First-principles data

With r2SCAN, we obtain for LaCdGa2Al (I-4m2) a ρph(300 K) in the ab plane of 39.91 μΩ-cm, a phonon-limited resistivity along the c axis at room temperature of 34.21 μΩ-cm, a λe-ph of 0.424 and an electron mean free path (EMFP) at room temperature of 6.530 nm.
With MACE-MPA-0 (machine-learned potential), we obtain for Al3 Cu1 Ta2 (R-3m) a ΔHf of -0.31 eV/atom.
With HSE03+SOC, we obtain for MoW3 (P2/m) (on the lattice of TiW3) a calculated band gap of 0.00 eV.
With r2SCAN+SOC, we obtain for As3 Cl2 I1 Sr6 (C2/m) a calculated band gap of 1.67 eV.
Calculations on N1 Y3 (R-3c) with r2SCAN yield a DOS within ~0.2 eV of EF of 1.080 states/eV per atom.
With PET-OMat-S (machine-learned potential), we obtain for As1 Mg1 P1 Sn1 (I212121) (remark: without LO-TO splitting) an ω_max(Γ) of 322 1/cm.
Calculations on Cu1 Ru5 (P-62m) with HSE06 yield an average volume per atom of 13.0 A^3/atom.
With r2SCAN, we obtain for C1 Si3 (R-3m) (remark: without LO-TO splitting) an ω_max(Γ) of 732 1/cm.
Calculations on Ag2 At6 Cu1 Li3 (P31m) with r2SCAN yield an average volume per atom of 36.0 A^3/atom.
With LDA, we obtain for B1 Ge1 Mo2 (P63/mmc) a calculated band gap of 0.00 eV.
Calculations on Mg1 Pt1 Si1 (F-43m) with HSE12 (remark: without LO-TO splitting) yield an ω_max(Γ) of 308 1/cm.
With HSE06, we obtain for Mn2 Ni9 Sn1 (P-3m1) a ΔHf of -0.24 eV/atom.